Crystal, Case, Method, Remark, Result
unsupported (110) nanosheet comprising 3 cationic layers of c-HfO2 (Fm-3m), "bare, held to its symmetry", one-shot HSE06 on r2SCAN+rVV10 orbitals and geometries, not checked against measurements; keeps its phase only while its symmetry is held; the k-mesh can miss a band edge, VBM depth below the mean vacuum level of the two faces 5.15 eV; electron affinity E_vac − E_C (avg. of both sides) 1.47 eV; theoretical E_g (counting any surface states) 3.68 eV
amorphous SiO2 with 4.1×10¹⁴ OH/cm², "reaction PH3 → PH2* + H* (with the H going to the surface's O, opening one of the surface's Si-O bonds), 1.45 nm² cell", r2SCAN+rVV10, one patch of a glass that a learned potential made; the slab has a lower form, "d_H-O (new bond, product state) 0.96 Å; d_P-Si (new bond, product state) 2.23 Å"
reaction of adsorbed cyclo[C(CHCH3)CHCHCHCH] with adsorbed O to adsorbed cyclo[C(CHCH2)CHCHCHCH] and OH on Ni(111), -, RPBE//rev-vdW-DF2, not checked against measurements, Δ_rE for separately adsorbed species 0.29 eV
elementary step CH3CH* + O* → CH3C* + OH* on Ru(10-15), -, harmonic transition-state theory on RPBE//rev-vdW-DF2, -, "log10 of the forward reaction rate per site in s⁻¹ at unit coverages and 200 °C -3.2; log10 of the forward reaction rate per site in s⁻¹ at unit coverages and 300 °C -0.4; log10 of the forward reaction rate per site in s⁻¹ at unit coverages and 400 °C 1.6; log10 of the reverse rate constant in s⁻¹ at 300 °C, per site at unit coverages -0.5"
SiMe3(OMe) adsorbed on a free monolayer of MoS2, "coverage 0.72 per nm², intact", rev-vdW-DF2//r2SCAN+rVV10, not checked against measurements, binding energy to the surface (negative if bound) -0.43 eV
beta-Si3N4, "point defect As_{Si}, charge -3, atom: N with 2 Si at 1.70 to 1.71 Å and 1 As at 1.95 Å, 1.8 Å from the defect", HSE06 ΔSCF on r2SCAN geometries, such values missed their lab check, N 1s BE shift referenced to the same crystallographic site in the pristine host -2.25 eV; N 1s BE shift referenced to the mean over N sites in the pristine host -2.15 eV
monoclinic (P21/c) ZrO2 with Si on 6.25% of the cation sites and Sn on 6.25% of the cation sites, "stress-free, one quasi-random Zr28Si2Sn2O64 cell", r2SCAN+rVV10, the monoclinic phase is strongly distorted; a more distorted form of the stress-free monoclinic phase is lower, mean BEC of Si 4.27 e; mean BEC of Zr 5.24 e; mean BEC of Sn 4.57 e; mean BEC of O -2.57 e
O vacancy near the interface of Hf0.5Zr0.5O2/SiO2 on the (001) surface of Si, "0.1 Å into the amorphous Hf0.5Zr0.5O2 from interface 3, the second interface of SiO2 with Hf0.5Zr0.5O2, at a site bonded to 1 Si + 1 Zr", TASK, one site in one model; a metastable level in HSE06; a lower structure may be missing; the same calculation in HSE06 missed its lab check, defect level (+2/+1) above E_V of silicon 0.58 eV